Compound	Space group	Case	Functional	Remark	Result
monoclinic ZrO2, space group P21/c, doped with lanthanum (6.25% of cation sites) and containing 1.56% compensating oxygen vacancies	-	polar-phase (001) in-plane lattice, ε∥ = 0%, this phase in its lowest-energy epitaxial orientation, single quasirandom Zr30La2O63 supercell	r²SCAN+rVV10	-	density (ρ) 5.912 g/cc; effective polar phonon frequency 335 cm-1
loss of one H atom from adsorbed CH2CCHCCH2 to the Al/Ni-terminated NiAl(110) surface, leaving CH2CCHCCH* and H*	-	-	optB88-vdW//rev-vdW-DF2	not checked against measurements	energy of reaction with all species adsorbed separately 0.41 eV
breakdown of CH3C already adsorbed on Al/Sc-terminated Al3Sc(111) into CH3* and adsorbed C	-	-	rev-vdW-DF2	-	r‡(C–C), breaking bond 2.17 Å; imaginary frequency of the transition state (magnitude, rigid slab) 508 cm-1; net QTAIM charge on the adsorbate in the transition state -2.50 e; change in forward activation energy on including zero-point energy -0.09 eV
the gas-phase dissociative ionization e⁻ + V(SH)2 → V(SH) + SH⁺ + 2 e⁻	-	-	B2GP-PLYP-D3(BJ)//ωB97X-D3(BJ)	not checked against measurements	0 K thermochemical limit for the reaction 13.81 eV
a-InGaZnO (In:Ga:Zn = 4:2:3) with one O atom replaced by F	-	mean across sites, EF at CBM, reservoirs ½F2 and ½O2	DD-PBE0	a learned potential made the glass; not checked against measurements	defect formation energy E^f[X^q] for q = +1 -0.66 eV
MoSi2	-	(2 1 -3) surface, C11b structure, unreconstructed, vicinal to (110)	DFT-PBEsol	not checked against measurements	surface energy σ 2.71 J/m2
Si	Fd-3m	in tension along [110], other stresses relaxed	DFT-PBEsol	not checked against measurements	critical engineering strain εc at peak tensile stress 17.5 %
cubic Cu	Fm-3m	B-Cl pair (interstitial B and Cl on Cu's site), supercell of 108 sites, d_pair = 3.39 Å, no host neighbors in common, CN(B–Cu) = 6	DFT-r2SCAN	-	change in relaxation volume upon pair formation 0.8 Å^3; largest displacement among the host lattice atoms 0.20 Å; QTAIM atomic charge q(B) -0.28 e; shortest boron-copper distance 1.94 Å; QTAIM atomic charge q(Cl) -0.60 e; shortest chlorine-copper distance 2.39 Å
bare Mo(110) slab	-	reaction Mo(NMe2)4 → Mo(NMe2)3* + NMe2* (Mo(NMe2)4 = tetrakis(dimethylamido)molybdenum) at a full inhibitor layer of aniline (bound by aniline → C6H6N* + ½ H2; 2.6 per nm²), 1.54 nm² of surface per supercell	rev-vdW-DF2//r²SCAN+rVV10	not checked against measurements; a structure isn't fully relaxed; from a constrained structure, not a true saddle	transition-state energy relative to the separated reactants 3.60 eV; energy barrier with respect to the adsorbed state 4.27 eV; change in transition-state energy due to the inhibitor (inhibited − uninhibited, most favorable site on each) 7.45 eV
W(110) (clean surface)	-	surface W atom (bonded to 10 W, and to N of the adsorbate; level with the adsorbate-free surface's top heavy atom; one of 2 alike) beside reacted NH2 (split into NH (on W) and H (on W)), at a coverage of 0.88/nm²	RPBE ΔSCF on r²SCAN+rVV10 geometries	its lab check passed, but had no case like this; other products may be lower	W 4f7/2 XPS peak position on a Fermi-referenced binding-energy scale calibrated with one measured line 31.23 eV; W 4f7/2 binding energy shift relative to the substrate peak -0.17 eV
rhombohedral ZnInGaO4	R3m	Si atom occupying an In lattice site (Si_{In})	DFT-r2SCAN	-	dNN(Si–O) at q = +1 1.86 Å; off-center displacement of Si (charge state +1) 0.02 Å
trigonal LiNbO3	-	Al at an interstitial site (Al_{i})	r²SCAN with HSE06 band edges	a lower state may be missing; the guest may have taken a host atom's site; a further charge may be stable	highest thermodynamically stable charge state 3 e